DFT results

formula; case; theory; remark; result
RhH(PF₃) on Al/Rh-terminated RhAl(110); -; rev-vdW-DF2; -; "shortest Rh–Al bond length between adsorbate and surface 2.39 Å; shortest bond from adsorbate Rh to surface Rh 2.79 Å; shortest H–Rh bond length between adsorbate and surface 1.71 Å; d_Rh–P of the adsorbed species 2.17 Å; d_F–P of the adsorbed species 1.59 Å; d_Rh–H of the adsorbed species 1.83 Å"
a regular Zn-O bond near the interface of amorphous SiO2 on amorphous InGaZnO4; 0.6 Å into the amorphous SiO2 from interface 1, total charge 0, reaction: among the atoms of Zn-O + NH3, a step that breaks In-O, In-O, Zn-O, Zn-O, Zn-O, Si-N and N-H and forms In-O, Zn-N, Zn-O, Zn-N and O-H; r2SCAN+rVV10; "one path at one site in one model; a more direct path may be much lower; may include a change elsewhere in the stack; not checked against measurements"; ΔETS vs. neutral site + NH₃(g) 3.10 eV